{"formula": "In3Al4P7", "sg": "R3m", "xc": "PBEsol", "low-frequency dielectric constant": 11.8}
{"formula": "Be2AuGaSe4", "sg": "I-42m", "xc": "PBEsol+D3(BJ)", "remark": "without LO-TO splitting", "top zone-centre optical mode [cm⁻¹]": 500}
{"formula": "ε-InSe", "sg": "P-6m2", "case": "at 6 GPa", "xc": "rev-vdW-DF2", "cell volume per atom [Å³/atom]": 25.9}
{"formula": "ZrNiSi", "sg": "I4/mmm", "xc": "MS2", "remark": "doubtful: it includes the strain energy of another functional's geometry", "ΔHf [eV atom⁻¹]": -0.79}